Computed values

crystal	symmetry	system	theory	lowest zone-centre optic mode frequency (negative when imaginary) [1/cm]
Ba4PtP	P2/m	+0.5% biaxial strain in the (010) plane	PBEsol	44.67